First-principles data

At the MS1 level, an As-on-Te substitution (site 1 of 2) in InSbTe<sub>2</sub> (#160) (1 of 14 replaced) (remark: doubtful) shows a substitution energy E<sub>sub</sub> of 0.38 eV.
According to r2SCAN, a Na-on-Rb substitution in RbCN<sub>5</sub>O<sub>2</sub> (#1) (1 of 4 replaced) has a substitution energy E<sub>sub</sub> of 0.72 eV.
According to HSE06, Si substituting for C in Nb2C (P-3m1) (1 in 9) has a substitution energy E<sub>sub</sub> of 3.40 eV.
At the r²SCAN-L level, a Pd-on-Ni substitution in Ni<sub>3</sub>C (nickel carbide) (#182) (1 of 18 replaced) (remark: doubtful: it includes the strain energy of another functional's geometry) shows a substitution energy E<sub>sub</sub> of 0.49 eV.
At the r²SCAN+SOC level, a Te-on-Se substitution in cubic zinc selenide (1 of 16 replaced) shows a substitution energy E<sub>sub</sub> of 0.74 eV.
According to PBEsol, a Na-on-Ti substitution in Ti<sub>2</sub>C (dititanium carbide) (#141) (1 of 16 replaced) has a substitution energy E<sub>sub</sub> of 4.20 eV.
According to PET-OMat-S+D3(BJ) (machine-learned potential), a Bi-on-Sn substitution (site 3 of 3) in Sn<sub>4</sub>S<sub>4</sub>Se<sub>3</sub>Te (#8) (1 of 8 replaced) has a substitution energy E<sub>sub</sub> of 0.75 eV.
At the r²SCAN+D3(BJ) level, an In-on-Hg substitution (site 1 of 3) in Zn<sub>2</sub>Hg<sub>3</sub>MgTe<sub>6</sub> (#156) (1 of 9 replaced) (remark: doubtful) shows a substitution energy E<sub>sub</sub> of 0.13 eV.